Computed values

Q: What does PET-OMat-S (machine-learned potential) give for orthorhombic ordered Ni2Hf0.5Zr0.5Si2 [Cmmm] (+0.5% uniaxial deformation along [010])?
A: The atomic volume is 14 A^3/atom.

Q: What does PET-MAD-S 1.6 (machine-learned potential) give for monoclinic Zn2CdGa2GeO8 [Cm] (-0.5% uniaxial deformation along [010])?
A: The atomic volume is 11 A^3/atom.

Q: What does PBE give for elpasolite Cs2LiLaCl6 [Fm-3m]?
A: The atomic volume is 32 A^3/atom.

Task: estimate the TPSS result for rhombohedral GaAlNAs [R3m] (remark: doubtful: it includes the strain energy of another functional's geometry).
Answer: formation energy from the elements -0.2 eV/atom

Task: estimate the SevenNet-l3i5 (machine-learned potential) result for YAlGa4N6 [Cm].
Answer: atomic volume 12 A^3/atom

Q: What does r2SCAN+rVV10 give for BaGeCO [P3m1]?
A: The formation energy from the elements is 0.2 eV/atom.

Task: estimate the PBEsol result for orthorhombic PtNi2 [Immm].
Answer: length of lattice vector a 2.632 angstrom, b-axis length 3.562 angstrom, cell length c 7.739 angstrom, crystal density 14.30 g cm⁻³, average nearest-neighbor distance ⟨d_NN⟩ 2.538 angstrom and shortest Pt–neighbor distance in the first coordination shell 2.549 angstrom

Task: estimate the PBE+D3(BJ) result for orthorhombic BAl2PAs2 [Imm2].
Answer: atomic volume 19 A^3/atom

Task: estimate the r²SCAN result for kalsilite (KAlSiO4) [P6_3].
Answer: hole effective mass (harmonic mean over directions) 1.964 m₀

Q: What does PBE+U give for orthorhombic Rb3Fe2O4 [Fdd2]?
A: The length of lattice vector a is 6.249 angstrom, the b-axis length is 11.91 angstrom and the cell length c is 17.75 angstrom.

Q: What does PBEsol give for MnFePd3Ni3 [P4mm] (-1% biaxial strain in the (001) plane)?
A: The length of lattice vector a is 3.688 angstrom, the cell length c is 7.308 angstrom, the crystal density is 10.13 g cm⁻³, the average nearest-neighbor distance ⟨d_NN⟩ is 2.515 angstrom, the shortest Ni–neighbor distance in the first coordination shell is 2.428 angstrom and the maximum first-shell bond length around nickel is 2.608 angstrom.

Q: What does PET-OMat-S (machine-learned potential) give for Mn2FeTe3 [R-3c]?
A: The min. optical phonon freq. at Γ (imag. as negative) is 69.62 cm⁻¹.

Q: What does r2SCAN+D3(BJ) give for trigonal NbW2MoS8 [P3m1] ((0001) in-plane biaxial strain of -1%)?
A: The length of lattice vector a is 3.176 angstrom, the cell length c is 24.65 angstrom, the crystal density is 6.269 g cm⁻³, the average nearest-neighbor distance ⟨d_NN⟩ is 2.412 angstrom, the shortest W–neighbor distance in the first coordination shell is 2.406 angstrom and the maximum first-shell bond length around tungsten is 2.406 angstrom.

Q: What does HSE06@PBE give for tetragonal ordered Ba0.5Ca0.5F2 [P4/mmm]?
A: The theoretical smallest valence-to-conduction band gap at the same k-point is 8.603 eV.

Task: estimate the GFN1-xTB (tight binding) result for monoclinic ordered Hf0.25Ti0.75O2 [Cm].
Answer: conduction-band effective mass 2.10 m₀

Q: What does PET-OMat-S (machine-learned potential) give for hexagonal HfTiAl3C4 [P-6m2]?
A: The atomic volume is 11 A^3/atom.